First-principles data

Crystal  Symmetry  Case  expt.  Theory  Remark  Result
BaPtZn(11-20)  #194  film 6.6 angstroms in thickness  -  optB88-vdW  doubtful: it includes the strain energy of another functional's geometry  surface formation energy 1.1 J m-2
Mg3Hf3Zr  P63/m  -  -  HSE06  -  computed E_gap 0.0 eV
V2MoCr  #123  neutral Cr vacancy defect, 32-atom supercell, referenced to the pure elements  -  PBEsol  -  defect formation enthalpy ΔHf 3.2 eV
Mn3Fe6Pt2Pd  #25  -  -  PBEsol+DMFT  -  maximum dynamically screened moment of a d shell in the paramagnetic state 3.786 μB; largest instantaneous d-shell moment m_inst 3.901 μB
CrGa2AlO6  #146  -  -  PBEsol+DMFT  -  maximum dynamically screened moment of a d shell in the paramagnetic state 2.940 μB; largest instantaneous d-shell moment m_inst 3.070 μB
Sc2Co3Ge  #194  -  -  r2SCAN  -  near-Fermi-level density of states (DOS, window half-width ≈ 0.4 eV) 1.047 states/eV per atom
MgCu6Si2  #123  neutral Mg vacancy defect, supercell size: 36 atoms  -  HSE06  -  near-Fermi-level density of states (DOS, window half-width ≈ 0.4 eV) 0.240 states/eV per atom
NaCr3O8  #12  substitutional P impurity at the O site (site 3 of 3), 1/24 substitution  -  r2SCAN  doubtful  ΔE_sub 5.1 eV
HgZn3S4  #6  substitutional As impurity at the S site (site 5 of 8), 1/16 substitution  -  PBEsol  -  computed energy gap between occupied and unoccupied states 0.000 eV
α-V2O5(100)  #59  film 7.1 angstroms in thickness  bulk V2O5 (Pmmn): band gap = 2.2 eV (indirect)  PBEsol  -  computed E_gap 2.0 eV
Au2Cu8Ge(100)  #12  film 12.6 angstroms in thickness  -  PBEsol  -  near-Fermi-level density of states (DOS, window half-width ≈ 0.2 eV) 0.354 states/eV per atom
Ti3NSe  #63  substitutional S impurity at the Se site, 1/6 substitution  -  PBEsol  -  ΔE_sub -0.8 eV
K2H2FeOF5  #15  -  -  r2SCAN  -  largest on-site spin moment 4.148 μB
MgHgZn2Se4  Cm  -  -  HSE06  -  enthalpy of formation -0.8 eV/atom
orthorhombic perovskite CaRuO3(001)  -  film 10.6 angstroms in thickness  -  PBEsol  doubtful: the result may have an error that comes from the set-up or the analysis  largest on-site spin moment 1.109 μB
Cs2SiH6(110)  #225  film 11.8 angstroms in thickness  -  HISS+SOC  -  computed E_gap 3.7 eV